DFT results

| Formula | Case | Functional | Remark | Core-level Ru 3d5/2 binding-energy shift (relative to Ru bonded to 10 C in gaseous RuCp2) [eV] | Initial-state part of the Ru 3d5/2 shift (relative to Ru bonded to 10 C in gaseous RuCp2) [eV] | Final-state (screening) part of the Ru 3d5/2 shift (relative to Ru bonded to 10 C in gaseous RuCp2) [eV] |
|---|---|---|---|---|---|---|
| amorphous Al2O3 with 7.2 OH groups/nm² | Ru atom (in a molecule with no bond to the surface; bonded to 10 C) of intact adsorbed RuCp2, at a coverage of 0.90/nm² | r²SCAN ΔSCF on r²SCAN+rVV10 geometries | not checked against measurements; one small patch, and a learned potential made the glass; the surface is metastable, as it has a lower form; less sure for a transition metal in a compound | -0.52 | 0.21 | -0.73 |